{"compound": "a-In-Ga-O (cation ratio In:Ga = 1:2)", "system": "O atom (bonded to 1 In and 2 Ga; to 1 In and 3 Ga without the defect; 3.33 Å from the defect) at an O vacancy holding one H (charge -1; as H on metal; the missing O was bonded to 2 In and 1 Ga; nearest metals In at 1.6 Å, Ga at 1.8 Å, In at 2.5 Å, Ga at 3.1 Å and Ga at 3.3 Å)", "method": "r2SCAN meta-GGA", "remark": "not checked against measurements; a learned potential made the glass; metals trap two of the electrons, and in HSE06 such forms are almost never as stable as charge +1; without the cell's charged background, about 0.2 eV higher per unit of positive charge; with the core hole its sign may differ", "initial-state O 1s binding-energy shift (relative to its element's mean in the defect-free film) [eV]": -0.39, "initial-state O 1s binding-energy shift (relative to the same atom without the defect) [eV]": -0.38}
{"compound": "amorphous mixed oxide of indium, gallium and zinc in the atomic proportions 3:2:1", "system": "O atom (bonded to 2 In and 1 Ga; 3.29 Å from the defect) at interstitial H (charge -1; as a hydroxyl; nearest metals In at 2.6 Å, Zn at 2.6 Å, In at 2.7 Å, Ga at 2.8 Å and Ga at 3.0 Å)", "method": "r2SCAN meta-GGA", "remark": "not checked against measurements; a learned potential made the glass; it may ionize in a larger cell; metals trap two of the electrons, and in HSE06 such forms are almost never as stable as charge +1; without the cell's charged background, about 0.2 eV higher per unit of positive charge; with the core hole its sign may differ", "initial-state O 1s binding-energy shift (relative to its element's mean in the defect-free film) [eV]": -0.23, "initial-state O 1s binding-energy shift (relative to the same atom without the defect) [eV]": -0.13}
{"compound": "a-In-Ga-O (cation ratio In:Ga = 1:5)", "system": "O atom (bonded to 2 In and 1 Ga; to 2 In and 2 Ga without the defect; 2.35 Å from the defect) at an O vacancy holding one H (charge -1; as H on metal; the missing O was bonded to 3 Ga; nearest metals Ga at 2.0 Å, Ga at 2.2 Å, Ga at 2.2 Å, Ga at 3.4 Å and In at 3.5 Å)", "method": "r2SCAN meta-GGA", "remark": "not checked against measurements; a learned potential made the glass; it may ionize in a larger cell; metals trap two of the electrons, and in HSE06 such forms are almost never as stable as charge +1; without the cell's charged background, about 0.2 eV higher per unit of positive charge; with the core hole its sign may differ", "initial-state O 1s binding-energy shift (relative to its element's mean in the defect-free film) [eV]": -0.37, "initial-state O 1s binding-energy shift (relative to the same atom without the defect) [eV]": -0.28}
{"compound": "a-Ga-Zn-O (cation ratio Ga:Zn = 1:1)", "system": "O atom (bonded to 3 Ga; 2.90 Å from the defect) at an O vacancy (charge +2; the missing O was bonded to 2 Ga and 1 Zn; nearest metals Zn at 2.0 Å, Ga at 2.2 Å, Ga at 2.9 Å, Zn at 3.3 Å and Ga at 3.5 Å)", "method": "r2SCAN meta-GGA", "remark": "not checked against measurements; a learned potential made the glass; without the cell's charged background, about 0.2 eV higher per unit of positive charge; with the core hole its sign may differ", "initial-state O 1s binding-energy shift (relative to its element's mean in the defect-free film) [eV]": 0.89, "initial-state O 1s binding-energy shift (relative to the same atom without the defect) [eV]": 0.26}
{"compound": "amorphous mixed oxide of indium, gallium and zinc in the atomic proportions 5:1:6", "system": "O atom (bonded to 4 In; 2.49 Å from the defect) at interstitial H (charge +1; as a hydroxyl; nearest metals In at 2.6 Å, In at 2.6 Å, Zn at 2.7 Å, Zn at 2.7 Å and In at 3.0 Å)", "method": "r2SCAN meta-GGA", "remark": "not checked against measurements; a learned potential made the glass; without the cell's charged background, about 0.2 eV higher per unit of positive charge; with the core hole its sign may differ", "initial-state O 1s binding-energy shift (relative to its element's mean in the defect-free film) [eV]": 0.12, "initial-state O 1s binding-energy shift (relative to the same atom without the defect) [eV]": 0.07}
{"compound": "amorphous mixed oxide of indium, gallium and zinc in the atomic proportions 1:1:4", "system": "O atom (bonded to 1 In, 1 Ga and 2 Zn; 3.22 Å from the defect) at an O vacancy (charge 0; the missing O was bonded to 2 Ga and 2 Zn; nearest metals Ga at 1.5 Å, Ga at 1.6 Å, Zn at 2.5 Å, Zn at 2.8 Å and Zn at 3.3 Å)", "method": "r2SCAN meta-GGA", "remark": "not checked against measurements; a learned potential made the glass; includes a lasting rearrangement of the glass; with the core hole its sign may differ", "initial-state O 1s binding-energy shift (relative to its element's mean in the defect-free film) [eV]": 0.22, "initial-state O 1s binding-energy shift (relative to the same atom without the defect) [eV]": -0.27}
{"compound": "a-Ga-Zn-O (cation ratio Ga:Zn = 1:2)", "system": "O atom (bonded to 1 Ga and 3 Zn; 2.84 Å from the defect) at an O vacancy holding one H (charge +1; as H on metal; the missing O was bonded to 1 Ga and 2 Zn; nearest metals Ga at 1.8 Å, Zn at 1.9 Å, Zn at 2.4 Å, Zn at 3.3 Å and Zn at 3.4 Å)", "method": "r2SCAN meta-GGA", "remark": "not checked against measurements; a learned potential made the glass; without the cell's charged background, about 0.2 eV higher per unit of positive charge; with the core hole its sign may differ", "initial-state O 1s binding-energy shift (relative to its element's mean in the defect-free film) [eV]": 0.29, "initial-state O 1s binding-energy shift (relative to the same atom without the defect) [eV]": 0.29}
{"compound": "amorphous mixed oxide of indium, gallium and zinc in the atomic proportions 5:1:3", "system": "O atom (bonded to 2 In and 2 Zn; 3.26 Å from the defect) at an O vacancy holding one H (charge -1; as H on metal; the missing O was bonded to 4 In; nearest metals In at 1.8 Å, In at 1.9 Å, In at 2.1 Å, In at 2.8 Å and Ga at 3.7 Å)", "method": "r2SCAN meta-GGA", "remark": "not checked against measurements; a learned potential made the glass; it may ionize in a larger cell; metals trap two of the electrons, and in HSE06 such forms are almost never as stable as charge +1; without the cell's charged background, about 0.2 eV higher per unit of positive charge; with the core hole its sign may differ", "initial-state O 1s binding-energy shift (relative to its element's mean in the defect-free film) [eV]": -0.27, "initial-state O 1s binding-energy shift (relative to the same atom without the defect) [eV]": -0.20}
{"compound": "a-Ga-Zn-O (cation ratio Ga:Zn = 2:1)", "system": "O atom (bonded to 2 Ga and 1 Zn; 3.67 Å from the defect) at an O vacancy with two H 3.4 and 5.8 Å away (charge +2; as one H on metal and a hydroxyl; the missing O was bonded to 2 Ga and 1 Zn; the metals nearest to the vacant site are Ga at 1.7 Å, Ga at 2.0 Å, Zn at 2.2 Å, Ga at 3.3 Å and Zn at 3.4 Å)", "method": "r2SCAN meta-GGA", "remark": "not checked against measurements; a learned potential made the glass; includes a lasting rearrangement of the glass; without the cell's charged background, about 0.2 eV higher per unit of positive charge; with the core hole its sign may differ", "initial-state O 1s binding-energy shift (relative to its element's mean in the defect-free film) [eV]": 0.14, "initial-state O 1s binding-energy shift (relative to the same atom without the defect) [eV]": 0.06}
{"compound": "amorphous mixed oxide of indium, gallium and zinc in the atomic proportions 3:1:2", "system": "O atom (bonded to 1 In, 1 Ga and 1 Zn; 3.06 Å from the defect) at an O vacancy with one H 2.1 Å away (charge -1; as H on metal; the missing O was bonded to 3 In; the metals nearest to the vacant site are In at 1.8 Å, In at 2.1 Å, In at 2.5 Å, In at 3.7 Å and In at 3.7 Å)", "method": "r2SCAN meta-GGA", "remark": "not checked against measurements; a learned potential made the glass; the structure isn't a minimum in HSE06; it may ionize in a larger cell; metals trap two of the electrons, and in HSE06 such forms are almost never as stable as charge +1; without the cell's charged background, about 0.2 eV higher per unit of positive charge; with the core hole its sign may differ", "initial-state O 1s binding-energy shift (relative to its element's mean in the defect-free film) [eV]": -0.07, "initial-state O 1s binding-energy shift (relative to the same atom without the defect) [eV]": -0.09}
{"compound": "amorphous mixed oxide of indium, gallium and zinc in the atomic proportions 4:1:1", "system": "O atom (bonded to 3 In and 1 Zn; 3.96 Å from the defect) at interstitial H (charge -1; as a hydroxyl; nearest metals In at 2.6 Å, In at 2.7 Å, In at 2.7 Å, In at 3.0 Å and In at 3.1 Å)", "method": "r2SCAN meta-GGA", "remark": "not checked against measurements; a learned potential made the glass; it may ionize in a larger cell; metals trap two of the electrons, and in HSE06 such forms are almost never as stable as charge +1; without the cell's charged background, about 0.2 eV higher per unit of positive charge; with the core hole its sign may differ", "initial-state O 1s binding-energy shift (relative to its element's mean in the defect-free film) [eV]": 0.16, "initial-state O 1s binding-energy shift (relative to the same atom without the defect) [eV]": 0.08}
{"compound": "a-In-Zn-O (cation ratio In:Zn = 1:5)", "system": "O atom (bonded to 5 Zn; to 4 Zn without the defect; 3.37 Å from the defect) at interstitial H (charge -1; as a hydroxyl; nearest metals Zn at 2.0 Å, Zn at 2.3 Å, Zn at 2.5 Å, Zn at 2.5 Å and Zn at 2.8 Å)", "method": "r2SCAN meta-GGA", "remark": "not checked against measurements; a learned potential made the glass; it may ionize in a larger cell; metals trap two of the electrons, and in HSE06 such forms are almost never as stable as charge +1; without the cell's charged background, about 0.2 eV higher per unit of positive charge; with the core hole its sign may differ", "initial-state O 1s binding-energy shift (relative to its element's mean in the defect-free film) [eV]": 0.34, "initial-state O 1s binding-energy shift (relative to the same atom without the defect) [eV]": 0.47}
{"compound": "amorphous InGaZnO4 (cooled at 3 K/ps)", "system": "O atom (bonded to 1 Ga and 2 Zn; 3.84 Å from the defect) at an O vacancy (charge +2; the missing O was bonded to 3 Ga; nearest metals Ga at 1.6 Å, Ga at 2.1 Å, Ga at 2.7 Å, Ga at 2.7 Å and In at 3.2 Å)", "method": "r2SCAN meta-GGA", "remark": "not checked against measurements; a learned potential made the glass; includes a lasting rearrangement of the glass; without the cell's charged background, about 0.2 eV higher per unit of positive charge; with the core hole its sign may differ", "initial-state O 1s binding-energy shift (relative to its element's mean in the defect-free film) [eV]": -0.32, "initial-state O 1s binding-energy shift (relative to the same atom without the defect) [eV]": -0.05}
{"compound": "amorphous mixed oxide of indium, gallium and zinc in the atomic proportions 2:1:3", "system": "O atom (bonded to 1 In, 1 Ga and 2 Zn; 3.23 Å from the defect) at an O vacancy (charge 0; the missing O was bonded to 3 In and 1 Zn; nearest metals In at 1.9 Å, Zn at 2.3 Å, In at 2.4 Å, In at 2.5 Å and Zn at 2.8 Å)", "method": "r2SCAN meta-GGA", "remark": "not checked against measurements; a learned potential made the glass; it may ionize in a larger cell; with the core hole its sign may differ", "initial-state O 1s binding-energy shift (relative to its element's mean in the defect-free film) [eV]": -0.15, "initial-state O 1s binding-energy shift (relative to the same atom without the defect) [eV]": 0.11}
{"compound": "a-In-Ga-O (cation ratio In:Ga = 2:1)", "system": "O atom (bonded to 2 In and 1 Ga; 2.99 Å from the defect) at an O vacancy holding one H (charge +1; as H on metal; the missing O was bonded to 2 In and 2 Ga; nearest metals Ga at 2.0 Å, In at 2.0 Å, In at 2.2 Å, Ga at 2.5 Å and Ga at 3.7 Å)", "method": "r2SCAN meta-GGA", "remark": "not checked against measurements; a learned potential made the glass; without the cell's charged background, about 0.2 eV higher per unit of positive charge; with the core hole its sign may differ", "initial-state O 1s binding-energy shift (relative to its element's mean in the defect-free film) [eV]": -0.59, "initial-state O 1s binding-energy shift (relative to the same atom without the defect) [eV]": 0.08}
{"compound": "amorphous mixed oxide of indium, gallium and zinc in the atomic proportions 1:4:1", "system": "O atom (bonded to 2 Ga and 1 Zn; 3.98 Å from the defect) at interstitial H (charge -1; as a hydroxyl; nearest metals Zn at 2.3 Å, Ga at 2.3 Å, In at 2.5 Å, Ga at 2.8 Å and Ga at 3.0 Å)", "method": "r2SCAN meta-GGA", "remark": "not checked against measurements; a learned potential made the glass; metals trap two of the electrons, and in HSE06 such forms are almost never as stable as charge +1; without the cell's charged background, about 0.2 eV higher per unit of positive charge; with the core hole its sign may differ", "initial-state O 1s binding-energy shift (relative to its element's mean in the defect-free film) [eV]": -0.15, "initial-state O 1s binding-energy shift (relative to the same atom without the defect) [eV]": -0.16}
{"compound": "amorphous-phase In₂O₃", "system": "O atom (bonded to 4 In; 3.54 Å from the defect) at an O vacancy with one H 2.8 Å away (charge -1; as H on metal; the missing O was bonded to 4 In; the metals nearest to the vacant site are In at 1.8 Å, In at 2.1 Å, In at 2.1 Å, In at 2.6 Å and In at 3.7 Å)", "method": "r2SCAN meta-GGA", "remark": "not checked against measurements; a learned potential made the glass; it may ionize in a larger cell; metals trap two of the electrons, and in HSE06 such forms are almost never as stable as charge +1; without the cell's charged background, about 0.2 eV higher per unit of positive charge; with the core hole its sign may differ", "initial-state O 1s binding-energy shift (relative to its element's mean in the defect-free film) [eV]": 0.18, "initial-state O 1s binding-energy shift (relative to the same atom without the defect) [eV]": 0.06}
{"compound": "amorphous In-Ga oxide (In:Ga = 1:1)", "system": "O atom (bonded to 2 In and 1 Ga; 3.95 Å from the defect) at interstitial H (charge -1; as H on metal; nearest metals Ga at 1.5 Å, In at 2.0 Å, In at 2.8 Å, Ga at 3.1 Å and In at 3.5 Å)", "method": "r2SCAN meta-GGA", "remark": "not checked against measurements; a learned potential made the glass; usually not the lowest form at this charge; without the cell's charged background, about 0.2 eV higher per unit of positive charge; with the core hole its sign may differ", "initial-state O 1s binding-energy shift (relative to its element's mean in the defect-free film) [eV]": -0.40, "initial-state O 1s binding-energy shift (relative to the same atom without the defect) [eV]": -0.28}
{"compound": "a-Ga-Zn-O (cation ratio Ga:Zn = 5:1)", "system": "O atom (bonded to 3 Ga; 3.83 Å from the defect) at an O vacancy holding one H (charge +1; as H on metal; the missing O was bonded to 3 Ga; nearest metals Ga at 1.6 Å, Ga at 1.9 Å, Ga at 3.0 Å, Ga at 3.2 Å and Ga at 3.6 Å)", "method": "r2SCAN meta-GGA", "remark": "not checked against measurements; a learned potential made the glass; includes a lasting rearrangement of the glass; without the cell's charged background, about 0.2 eV higher per unit of positive charge; with the core hole its sign may differ", "initial-state O 1s binding-energy shift (relative to its element's mean in the defect-free film) [eV]": 0.59, "initial-state O 1s binding-energy shift (relative to the same atom without the defect) [eV]": 0.12}
{"compound": "amorphous mixed oxide of indium, gallium and zinc in the atomic proportions 1:1:2", "system": "O atom (bonded to 1 Ga and 3 Zn; 3.53 Å from the defect) at interstitial H (charge +1; as a hydroxyl; nearest metals Ga at 2.5 Å, In at 2.6 Å, In at 2.7 Å, Ga at 2.9 Å and Zn at 3.0 Å)", "method": "r2SCAN meta-GGA", "remark": "not checked against measurements; a learned potential made the glass; without the cell's charged background, about 0.2 eV higher per unit of positive charge; with the core hole its sign may differ", "initial-state O 1s binding-energy shift (relative to its element's mean in the defect-free film) [eV]": 0.57, "initial-state O 1s binding-energy shift (relative to the same atom without the defect) [eV]": -0.01}
{"compound": "amorphous mixed oxide of indium, gallium and zinc in the atomic proportions 2:1:2", "system": "O atom (bonded to 1 In, 1 Ga and 2 Zn; 3.93 Å from the defect) at interstitial H (charge +1; as a hydroxyl; nearest metals Zn at 2.5 Å, Ga at 2.5 Å, Zn at 2.5 Å, In at 2.7 Å and In at 2.7 Å)", "method": "r2SCAN meta-GGA", "remark": "not checked against measurements; a learned potential made the glass; includes a lasting rearrangement of the glass; without the cell's charged background, about 0.2 eV higher per unit of positive charge; with the core hole its sign may differ", "initial-state O 1s binding-energy shift (relative to its element's mean in the defect-free film) [eV]": -0.14, "initial-state O 1s binding-energy shift (relative to the same atom without the defect) [eV]": -0.11}
{"compound": "amorphous mixed oxide of indium, gallium and zinc in the atomic proportions 1:2:1", "system": "O atom (bonded to 1 Ga and 3 Zn; to 1 Ga and 2 Zn without the defect; 2.75 Å from the defect) at interstitial H (charge -1; as H on metal; nearest metals Zn at 1.6 Å, Ga at 1.8 Å, Ga at 2.6 Å, Ga at 3.2 Å and In at 3.2 Å)", "method": "r2SCAN meta-GGA", "remark": "not checked against measurements; a learned potential made the glass; usually not the lowest form at this charge; includes a lasting rearrangement of the glass; without the cell's charged background, about 0.2 eV higher per unit of positive charge; with the core hole its sign may differ", "initial-state O 1s binding-energy shift (relative to its element's mean in the defect-free film) [eV]": 0.25, "initial-state O 1s binding-energy shift (relative to the same atom without the defect) [eV]": 0.17}
{"compound": "amorphous In-Ga-Zn oxide (In:Ga:Zn = 1:3:6)", "system": "O atom (bonded to 1 In, 1 Ga and 2 Zn; 2.89 Å from the defect) at an O vacancy with one H 2.3 Å away (charge -1; as H on metal; the missing O was bonded to 1 Ga and 3 Zn; the metals nearest to the vacant site are Ga at 1.5 Å, Zn at 1.7 Å, Zn at 1.7 Å, Zn at 2.6 Å and In at 3.4 Å)", "method": "r2SCAN meta-GGA", "remark": "not checked against measurements; a learned potential made the glass; metals trap two of the electrons, and in HSE06 such forms are almost never as stable as charge +1; without the cell's charged background, about 0.2 eV higher per unit of positive charge; with the core hole its sign may differ", "initial-state O 1s binding-energy shift (relative to its element's mean in the defect-free film) [eV]": -0.35, "initial-state O 1s binding-energy shift (relative to the same atom without the defect) [eV]": -0.25}
{"compound": "a-In-Zn-O (cation ratio In:Zn = 2:1)", "system": "O atom (bonded to 2 In and 2 Zn; 3.48 Å from the defect) at interstitial H (charge +1; as a hydroxyl; nearest metals Zn at 2.5 Å, In at 2.6 Å, In at 2.7 Å, In at 3.1 Å and Zn at 3.1 Å)", "method": "r2SCAN meta-GGA", "remark": "not checked against measurements; a learned potential made the glass; includes a lasting rearrangement of the glass; without the cell's charged background, about 0.2 eV higher per unit of positive charge; with the core hole its sign may differ", "initial-state O 1s binding-energy shift (relative to its element's mean in the defect-free film) [eV]": -0.14, "initial-state O 1s binding-energy shift (relative to the same atom without the defect) [eV]": -0.21}